Simulation summary

GGA-PBEsol predicts that Ba3SrGe2O6 (No. 164) (remark: without LO-TO splitting) has a maximum zone-center phonon frequency (no LO-TO splitting) of 704 cm-1.
GGA-PBEsol predicts that BaAuF5 (No. 2) (remark: without LO-TO splitting) has a maximum zone-center phonon frequency (no LO-TO splitting) of 582 cm-1.
MACE-MPA-0 (machine-learned potential) gives Nb5C4N (No. 166) (remark: without LO-TO splitting) a maximum zone-center phonon frequency (no LO-TO splitting) of 633 cm-1.
MACE-MPA-0 (machine-learned potential) gives Sc5AsO4 (No. 71) (remark: without LO-TO splitting) a maximum zone-center phonon frequency (no LO-TO splitting) of 441 cm-1.
MACE-MPA-0 (machine-learned potential) gives TaNbS5 (No. 129) (remark: doubtful: it relaxed to a cell whose proportions differ from the given one's by over 8%; without LO-TO splitting) a maximum zone-center phonon frequency (no LO-TO splitting) of 478 cm-1.
MACE-MPA-0 (machine-learned potential) predicts that Hf3Fe4Ga (No. 166) (remark: without LO-TO splitting) has a maximum zone-center phonon frequency (no LO-TO splitting) of 235 cm-1.
MACE-MPA-0 (machine-learned potential) predicts that HgGa4P4Te (R3m) (remark: without LO-TO splitting) has a maximum zone-center phonon frequency (no LO-TO splitting) of 352 cm-1.
PET-OMat-S (machine-learned potential) gives CGe14Si (No. 156) (remark: without LO-TO splitting) a maximum zone-center phonon frequency (no LO-TO splitting) of 571 cm-1.